At the DFT (r2SCAN) level, chalcopyrite MgSiP₂ (I4̄2d, No. 122) shows a hole mass (harmonic mean over directions) of 0.370 m_e.
According to DFT (PBEsol), Cd₄S₂SeTe (I4̄, No. 82) has a hole mass (harmonic mean over directions) of 0.205 m_e and a median energy of the optical transitions of 4.534 eV.
According to DFT (PBEsol), K₄Sn₂Ge₂As₂SbP (Pm, No. 6) (2/2 SL) (remark: doubtful: the gap is so narrow that the bands may be inverted) has a hole mass (harmonic mean over directions) of 0.388 m_e.
At the DFT (r2SCAN) level, Sr2Li2BiSbTe6 (P-1) (2 + 2 superlattice) (remark: doubtful) shows a hole mass (harmonic mean over directions) of 0.636 m_e.
At the BEEF-vdW level, SrO₂ (C2/c, No. 15) shows a hole mass (harmonic mean over directions) of 1.802 m_e.
According to r2SCAN+rVV10, NiPtO4 (P-3m1) (1 + 1 superlattice) has a hole mass (harmonic mean over directions) of 2.395 m_e.
At the DFT (PBEsol) level, GaVO4 (P2/c) (remark: doubtful) shows a hole mass (harmonic mean over directions) of 1.026 m_e.
According to DFT (r2SCAN), chalcopyrite-type CuPN₂ has a hole mass (harmonic mean over directions) of 2.059 m_e.
At the DFT (r2SCAN) level, LiNaTaNbSe₆ (Cm, No. 8) (1/1 SL) shows a hole mass (harmonic mean over directions) of 0.834 m_e.
According to DFT (r2SCAN), Sc₂SeSF₂ (P2₁/m, No. 11) (2/2 SL) has a hole mass (harmonic mean over directions) of 0.498 m_e.
According to DFT (r2SCAN), TiGeO4 (P21) (2 + 2 superlattice) (remark: doubtful) has a hole mass (harmonic mean over directions) of 2.980 m_e.
At the r2SCAN+D3(BJ) level, GeInBiSe (P3m1, No. 156) shows a hole mass (harmonic mean over directions) of 0.216 m_e.
According to DFT (PBEsol), CaAsH (R3m, No. 160) (remark: doubtful: the gap is so narrow that the bands may be inverted) has a hole mass (harmonic mean over directions) of 0.225 m_e.
At the DFT (LDA) level, ZnCdAs₄ (F222, No. 22) (1/1 SL) shows a hole mass (harmonic mean over directions) of 0.197 m_e.
At the DFT (PBEsol) level, Zn₄TeSSe₂ (P222₁, No. 17) (2/2 SL) shows a hole mass (harmonic mean over directions) of 0.240 m_e.
At the hybrid DFT (HSE06) level, Zn₂SeS (P4̄m2, No. 115) (2/2 SL) shows a hole mass (harmonic mean over directions) of 0.370 m_e.